Computed values

Formula, Symmetry, Case, Method, Remark, Result
a free-standing (011) film of 8 cation layers cut from monoclinic (P21/c) HfO2, -, "at +3% biaxial strain, bare", r²SCAN+rVV10, not checked against measurements; the k-mesh can miss a band edge, average bulk-based EA of the two surfaces 1.75 eV
aqueous cleavage of the Si-O bond of Si(CH3)3-OSi(OH)3 (a cluster model of a silylated oxide or low-k film) by water (helped by NH3), -, "3 additional explicit water molecules, 1 M etchant, direct pathway without adduct formation", ωB97M-V/SMD//B3LYP-D4, this method missed its lab check, ΔG‡ component at 25 °C from the electronic energy in vacuum 61.3 kJ mol⁻¹; continuum solvation term of the activation Gibbs energy ΔG‡ at 25 °C -34.4 kJ mol⁻¹; ZPE correction to the activation free energy at 25 °C 5.4 kJ mol⁻¹; ΔH_therm contribution to ΔG‡(25 °C) -2.0 kJ mol⁻¹; -TΔS term in the Gibbs free energy barrier at 25 °C 59.7 kJ mol⁻¹
am-In2O3, -, "O atom (bonded to 3 In; 3.33 Å from the defect) at an O vacancy holding one H (charge +1; as H on metal; the missing O was bonded to 4 In; nearest metals In at 2.0 Å, In at 2.5 Å, In at 2.6 Å, In at 3.0 Å and In at 3.7 Å)", HSE06 on r²SCAN geometries, such values missed their lab check; a learned potential made the glass, ¹⁷O QCC (C_Q) 6.27 MHz
an interstitial N2 molecule in amorphous InGaZnO4 of low density (5.24 g/cm³), -, "at a site beside a void where it rests at charge 0 as an N2 molecule, with N bonded to no metal, and N bonded to Zn at 2.41 Å, Fermi level at the conduction band minimum, against N2 gas", hybrid DFT (HSE06), a learned potential made the glass; not checked against measurements; without dispersion; one site in one model, "defect formation energy, q = 0 0.05 eV"
BCl3(ads) on freestanding ML-MoS2, -, 0.72 intact molecules per nm², HSE06-D3//r²SCAN+rVV10, not checked against measurements, binding energy to the surface (negative if bound) -0.54 eV
gaseous MoOF3, -, name: trifluorooxomolybdenum, CCSD(T)//ωB97X-D3(BJ), not checked against measurements; a large triples correction, vertical ionisation energy (VIE) 9.65 eV
gaseous LaH2(OH)⁺, -, "doublet, rearranged, cation of: dihydrido(hydroxo)lanthanum", ωB97X-D3(BJ), -, La-H distance (min.) 2.554 Å; r(La-O) 2.071 Å
alpha-Al2O3, "R-3c, No. 167", "substitutional nitrogen on the oxygen site (N_{O}), uncharged, spin moment 1 μ_B per defect, 1e20 defects per cm³", r²SCAN + T-matrix and Boltzmann transport, this method missed its lab check; leaves out scattering by the defect's spin or reorientation, mean phonon-defect scattering rate τ⁻¹ at 2 THz from the force-constant perturbation V_K alone 0.034 ns⁻¹; mean phonon-defect scattering rate τ⁻¹ at 3 THz from the force-constant perturbation V_K alone 0.20 ns⁻¹; mean phonon-defect scattering rate τ⁻¹ at 4 THz from the force-constant perturbation V_K alone 0.75 ns⁻¹; mean phonon-defect scattering rate τ⁻¹ at 6 THz from the force-constant perturbation V_K alone 6.3 ns⁻¹; mean phonon-defect scattering rate τ⁻¹ at 8 THz from the force-constant perturbation V_K alone 23 ns⁻¹; mean phonon-defect scattering rate τ⁻¹ at 12 THz from the force-constant perturbation V_K alone 52 ns⁻¹
intermediate in the aqueous cleavage of the Si-N bond of Si(OH)3-NH2 (a cluster model of silicon nitride) by H3PO4, -, "3 further explicit waters, etchant at 1 mol/L, associative path; at this point: adduct", B3LYP-D4/C-PCM, -, Si–N distance to the leaving group 1.956 Å
Pt in place of one Nb atom 0.7 Å below the Si-terminated NbSi2(10-12) surface, -, -, RPBE on rescaled rev-vdW-DF2 geometries, the same calculation in rev-vdW-DF2 missed its lab check on pure metals, "substitution energy of Pt for Nb relative to bulk Pt and bulk Nb -0.05 eV; solute segregation energy (zero at the corresponding site 4.1 Å deep, negative where this site is more stable) -1.50 eV"
transformation of H2O plus SiH2(OH)(SiH2OH) into SiH2(OH)2 plus SiH3(OH) under aqueous conditions, -, "purely implicit solvation in pure water, undissociated molecules at 1 M", ωB97M-V/C-PCM//B3LYP-D4, checked against only a few measurements, reaction free energy at 25 °C -132.5 kJ mol⁻¹
amorphous SiO2 with a surface OH density of 4.1 nm⁻², -, "band of the antisymmetric deformation of CH3 bonded to Si (4 modes per cell) at the reacting site after the step O-H* + SiMe3Cl → O-SiMe2Cl* + CH4, 1.5 nm² per periodic cell", DFT-PBEsol, "such values missed their lab check in r2SCAN+rVV10; one small patch, and a learned potential made the glass; the product may have lower forms", intensity-weighted mean harmonic frequency 1376 1/cm
TiN(001)/a-HfO2/TiN(001) (+5.2 O/nm²), -, O atom (bonded to 1 Si at 1.66 Å and 2 Hf at 2.23 to 2.27 Å; bonded to the added Si; 2.0 Å into the amorphous HfO2 from the electrode's outer plane) at Si on Ti's site (0.9 Å outside the electrode's outer plane) in a stack, PBEsol ΔSCF on r²SCAN geometries, "atoms' shifts narrowly missed their lab check; one small model of the interface; the stack has a lower, rebuilt form; includes a wider rearrangement of the stack; atoms move off their sites", "O 1s core-level shift relative to the same atom in the defect-free structure 1.10 eV; initial-state O 1s binding energy shift relative to the same atom in the defect-free structure 0.19 eV; O 1s chemical shift due to final-state effects, relative to the same atom in the defect-free system 0.91 eV"
a free-standing (100) film of 6 cation layers cut from polar orthorhombic (Pca21) ZrO2, -, "polar axis c, with 2 × (O replaced by 2 F) on each face per 26 Å² cell", LDA on r²SCAN+rVV10 geometries, not checked against measurements, "γ_surf (mean of both faces, relative to the crystal and free HF and H2O at 0 K) -1.16 J/m^2; energy with respect to the bulk monoclinic (P21/c) phase and isolated HF and H2O molecules at 0 K -270.2 meV per cation; polymorph energy of the bulk from which the slab was cut, measured from the monoclinic (P21/c) bulk 40.1 meV per cation; ΔE_rxn per O exchanged for 2 F (clean-slab reference, HF consumed, H2O formed, negative if favored) -2.326 eV; absolute value of the vacuum-level discontinuity across the film 0.00 eV"
SiC, "P6_3mc, No. 186", "glide on (0001) with slip vector 1/3[2-1-10], 4H stacking, shuffle set, equibiaxially stretched by 2% in the plane", DFT (r2SCAN), not checked against measurements, unstable stacking fault energy γ_usf with relaxation only normal to the slip plane 4312 mJ/m²; position of the unstable stacking fault as a fraction of the slip vector (normal relaxation only) 0.5; τ_max (relaxed only along the normal) 44.26 GPa
an isolated pair of neutral N and Ni atoms, -, "lowest electronic state found, head-on collision, by centre-of-mass energy", scalar-relativistic ωB97M-V, not checked against measurements, classical turning point at 1 eV 1.280 Å; classical turning point at 3 eV 1.217 Å; classical turning point at 10 eV 1.088 Å; classical turning point at 30 eV 0.919 Å; classical turning point at 100 eV 0.710 Å; classical turning point at 300 eV 0.538 Å
gaseous ZrBr2, -, name: zirconium dibromide, ωB97M-V//ωB97X-D3(BJ), "the singlet is spin-contaminated, so the true gap is probably about twice this", ΔE_elec(singlet − triplet) 0.08 eV
bare (110) face of molybdenum, -, "reaction MoO2Cl2 → MoOCl2* + O* at a full inhibitor layer of methanethiol (bound by MeSH → CH3S* + ½ H2; 7.8 per nm²), less one molecule per cell,, in-plane cell area 1.54 nm²", r²SCAN+rVV10, "the inhibitors move aside, over an unknown barrier", "TS Mo···O distance, shorter reacting contact 1.96 Å; longer of the two reacting Mo-O distances at the TS 2.43 Å"
adsorbed CH3OH on ε-TaN(10-11) (N termination), -, -, rev-vdW-DF2, -, ΔZPE_ads 0.06 eV; q_ads (Bader) 0.01 e; work function shift on adsorption at 1 adsorbate per 1.12 nm² -0.71 eV; largest harmonic frequency of the adsorbed species 3343 1/cm
Al2SiO5 in non-crystalline form, -, "reaction Si-O + H2O → Si-OH + H-O of one molecule with one Si-O bond, one scissile bond (1.57 Å, chosen for a low TS), attacked Si center bound to 4 O, leaving-group O to 1 Si and 1 Al at 147° to the scissile bond", PBE0-D3(BJ) on r²SCAN+rVV10 geometries, the same calculation in r2SCAN+rVV10 missed its lab check on reaction energies; a learned potential made the glass; other bonds change too; the search is unsure in glasses with a metal; the attacked bond doesn't fully break, "net reaction energy E_rxn (reference: molecule in vacuum and empty glass matrix, negative values favorable) -0.42 eV"
gas-phase electron-impact dissociative ionization ZnCl2(AsH3) + e⁻ → Cl⁺ + ZnCl(AsH3) + 2e⁻, -, -, B2GP-PLYP-D3(BJ)//ωB97X-D3(BJ), not checked against measurements, "E_th (thermochemical, 0 K) 17.35 eV"
Co(cyclo[C(CHCH3)CHCHCHCH])(EtCp) adsorbed on Si-terminated CoSi2(111), -, -, rev-vdW-DF2, -, q_ads (Bader) -0.05 e; work function shift on adsorption at 1 adsorbate per 1.49 nm² -1.87 eV; largest harmonic frequency of the adsorbed species 3154 1/cm
gaseous Nb(NH2), -, name: amidoniobium, ωB97M-V//ωB97X-D3(BJ), -, Nb 5s weight in the excess-electron MO of the relaxed anion 86 %; proportion of the added electron's orbital lying outside the occupied shells of the free atoms at the optimized anion geometry 10 %; RMS radius of the excess-electron orbital in the relaxed anion 2.9 Å
"Mo adatom on freestanding h-BN (monolayer) with a four-atom pore, made by removing one N and its three neighbours, with all 6 rim atoms replaced by O", -, -, RPBE on r²SCAN+rVV10 geometries, the same calculation in r2SCAN+rVV10 missed its lab check, depth of the deepest binding site below the free-atom energy (positive if bound) -0.19 eV; energy at the most stable site relative to an adatom on the pristine sheet 0.06 eV
gaseous P(CF3), -, name: (trifluoromethyl)phosphorus, binary-encounter-Bethe (BEB) theory on Hartree-Fock orbitals with an ωB97M-V threshold, not checked against measurements, electron-impact ionisation rate coefficient for Maxwellian electrons at kT = 2 eV 1.3e-16 m³/s; electron-impact ionisation rate coefficient for Maxwellian electrons at kT = 3 eV 1.1e-15 m³/s; electron-impact ionisation rate coefficient for Maxwellian electrons at kT = 5 eV 7.1e-15 m³/s; electron-impact ionisation rate coefficient for Maxwellian electrons at kT = 10 eV 4e-14 m³/s
Mo(CO)2(PF3)⁺ → Mo(CO)2⁺ + PF3 (gas phase), -, -, ωB97M-V//ωB97X-D3(BJ), not checked against measurements; far from the other functionals, energy of dissociation at 0 K 1.15 eV
BaAl2Ge2, I4/mmm, r2SCAN structure, LAK, -, G/A (ballistic) across (001) 0.123 ×10¹⁵ S/m²; G/A (ballistic) across (100) 0.143 ×10¹⁵ S/m²; G/A (ballistic) across (110) 0.137 ×10¹⁵ S/m²; G/A (ballistic) across (101) 0.143 ×10¹⁵ S/m²; G/A (ballistic) across (111) 0.138 ×10¹⁵ S/m²
bare (100) face of copper, -, "reaction BuSH → SH* + C4H9* (BuSH = butanethiol), in-plane cell area 1.01 nm²", r²SCAN+rVV10, -, C–S separation at the saddle point for the bond that breaks 2.53 Å; minimum possible magnitude of the transition state's imaginary frequency 231 1/cm
reaction of [Ru(OH)4(H2O)2] with HF in water to give [RuF(OH)3(H2O)2] and H2O, -, -, ωB97M-V/SMD//B3LYP-D4 with 12 explicit outer waters, "not checked against measurements, and ωB97M-V/SMD's mean absolute error on binding constants is 1.8 log units", decimal logarithm of the equilibrium constant K at 25 °C 2.5; standard-state reaction Gibbs free energy (25 °C) -14.2 kJ mol⁻¹
Si2N2O, Cmc21, "vacancy of O next to interstitial H, charge -2, spin 1/2, about C1 symmetry, nucleus: Si with 1 O at 1.65 Å and 3 N at 1.69 to 1.76 Å, 3.4 Å from the atom with the most spin", DD-PBE0 on HSE06 geometries, the isotropic part lacks core polarization, isotropic HFCC of ²⁹Si -38.6 MHz; axial spin-dipolar term b of the ²⁹Si A-tensor (A∥ = a_iso + 2b) -1.36 MHz
gaseous AlMe3(NHMe2), -, name: (dimethylamine)trimethylaluminium, PBE0-D3(BJ)//ωB97X-D3(BJ), not checked against measurements, vertical ionisation energy (VIE) 8.58 eV; adiabatic ionization energy (AIE) 7.71 eV
bond-breaking step CH3CHCH2* → CH2CHCH2* + hydrogen adatom on rhodium (111) with a preadsorbed CO density of 9.9 nm⁻², -, slab cell with a surface area of 1.01 nm², optB88-vdW//rev-vdW-DF2, the same calculation in rev-vdW-DF2 missed its lab check on clean surfaces' barriers; any barrier to entering the layer is left out, transition-state energy relative to the gas-phase reactant 0.10 eV